Within HISS, Ti on Ga's site with added H near the interface of amorphous Al2O3 on β-Ga2O3(-201) (2.3 Å on the β-Ga$_{2}$O$_{3}$ side of interface 1) (remark: one site in one model; one charge is only metastable; its depth differs with its charge; not checked against measurements) is found to have an ε(+1/0) − E$_{VBM}$(β-Ga$_{2}$O$_{3}$) of 6.05 eV.
Al on Ga's site with added H near the interface of amorphous SiO2 on β-Ga2O3(-201) (2.5 Å on the β-Ga$_{2}$O$_{3}$ side of interface 1) was studied in r2SCAN (remark: one site in one model; a metastable level in HSE06; involves a charge at which the stack's own anions bond to each other; its depth differs with its charge; the same calculation in HSE06 missed its lab check), where its ε(+3/+2) − E$_{VBM}$(β-Ga$_{2}$O$_{3}$) equals 0.21 eV.